crystal	space group	method	result
ordered Mg0.5Cd0.5Se0.25Te0.75	Pm	r²SCAN	Debye temperature from elastic constants 181.4 K
Pd3Ni5	R-3m	MACE-MPA-0 (machine-learned potential)	compression modulus 189 GPa